C [P63/mmc]
functional: r2SCAN+rVV10
⟨V_Bader⟩(C): 8.9 Å3

Ti2MoRh9 [P4/mmm]
functional: r²SCAN
⟨V_Bader⟩(Ti): 8.9 Å3
⟨V_Bader⟩(Mo): 12.3 Å3
⟨V_Bader⟩(Rh): 15.3 Å3

CuMn2Br6 [Ibam]
functional: r2SCAN+U+rVV10
⟨V_Bader⟩(Cu): 13.9 Å3
⟨V_Bader⟩(Mn): 14.8 Å3
⟨V_Bader⟩(Br): 37.4 Å3

VFe2Pd6 [C2/m]
functional: r²SCAN
⟨V_Bader⟩(V): 10.3 Å3
⟨V_Bader⟩(Fe): 11.2 Å3
⟨V_Bader⟩(Pd): 16.0 Å3

In2CrF5 [C2/m]
functional: r2SCAN+U+rVV10
⟨V_Bader⟩(In): 27.4 Å3
⟨V_Bader⟩(Cr): 7.5 Å3
⟨V_Bader⟩(F): 14.1 Å3

Ca4Ag3Al [Pmm2]
functional: r²SCAN
⟨V_Bader⟩(Ca): 16.5 Å3
⟨V_Bader⟩(Ag): 38.2 Å3
⟨V_Bader⟩(Al): 36.0 Å3

weberite Na2CuInF7
functional: r2SCAN+U
⟨V_Bader⟩(Na): 8.4 Å3
⟨V_Bader⟩(Cu): 9.1 Å3
⟨V_Bader⟩(In): 11.0 Å3
⟨V_Bader⟩(F): 14.9 Å3

TlAgZrF6 [P312]
functional: r²SCAN
⟨V_Bader⟩(Tl): 32.7 Å3
⟨V_Bader⟩(Ag): 21.7 Å3
⟨V_Bader⟩(Zr): 9.9 Å3
⟨V_Bader⟩(F): 17.4 Å3

La3RuGe [Pm]
functional: r²SCAN
⟨V_Bader⟩(La): 25.7 Å3
⟨V_Bader⟩(Ru): 27.9 Å3
⟨V_Bader⟩(Ge): 37.1 Å3

yavapaiite-type BaGe(PO4)2 [C2/m]
functional: r²SCAN
⟨V_Bader⟩(Ba): 24.7 Å3
⟨V_Bader⟩(Ge): 5.7 Å3
⟨V_Bader⟩(P): 2.8 Å3
⟨V_Bader⟩(O): 14.8 Å3

Gd3Ag3GeSi2 [P-62m]
functional: r²SCAN
⟨V_Bader⟩(Gd): 18.0 Å3
⟨V_Bader⟩(Ag): 21.0 Å3
⟨V_Bader⟩(Ge): 21.9 Å3
⟨V_Bader⟩(Si): 23.7 Å3

C35H38O5 [P1]
functional: r2SCAN+rVV10
⟨V_Bader⟩(C): 10.0 Å3
⟨V_Bader⟩(H): 6.0 Å3
⟨V_Bader⟩(O): 15.1 Å3